Calculated properties

We ran r2SCAN meta-GGA on the oxygen interstitial (O_i) in the vicinity of the bixbyite In2O3(001)–amorphous Al2O3 interface (2.7 Å into the amorphous Al2O3 from interface 2, bonded to 1 Al + 1 In + 1 O at charge +2, bonded to 3 Al at charge -2) (remark: one site in one model; a metastable level in HSE06; the glass itself may hold the carrier; not converged with the cell's size; its depth differs with its charge; the same calculation in HSE06 missed its lab check) and found that its +2/+1 thermodynamic transition level with respect to the VBM of bixbyite In2O3 is 0.60 eV.